Computed values

Mn5 N8 Si3 (P-4) by r²SCAN -> maximum local moment m<sub>max</sub> 3.68 μB, saturation magnetization 0.20 T, magnitude of the spin polarization at the Fermi level 99 %, energetic preference for ferromagnetism over the lowest-lying alternative ordering -341.8 meV per magnetic atom